First-principles data

| crystal | system | theory | remark | result |
|---|---|---|---|---|
| hydroxylated anatase TiO2(001), with 4.7 terminal OH per nm² | C atom (in C6H18N3O3Ti; bonded to 3 H and N; one of 5 alike) of the adsorbed product of the step O-Ti(NMe2)3* + O3 → O-Ti(NMe2)2(NMeCH2-OOOH)* (earlier: Ti(NMe2)4 binds at O-H and loses NMe2 as HNMe2), coverage 0.78 per nm² | r2SCAN ΔSCF on r2SCAN+rVV10 geometries | not checked against measurements; the real surface's full reconstruction is left out; the product may have lower forms | core-level C 1s binding-energy shift (relative to C bonded to 3 H and N in gaseous Ti(NMe2)4, a mean over 8 such atoms) 0.14 eV; initial-state part of the C 1s shift (relative to C bonded to 3 H and N in gaseous Ti(NMe2)4, a mean over 8 such atoms) 0.92 eV; final-state (screening) part of the C 1s shift (relative to C bonded to 3 H and N in gaseous Ti(NMe2)4, a mean over 8 such atoms) -0.78 eV |
| bare Mo(110) | band of the symmetric Si-F stretch of F bonded to Mo and Si (one mode per cell) at the reacting site before the step F* + SiF3* → SiF4 (earlier: SiF4 dissociates at its bond to F), 1.1 nm² cell | r2SCAN+rVV10 | such values missed their lab check in r2SCAN+rVV10 | harmonic wavenumber 678 cm-1 |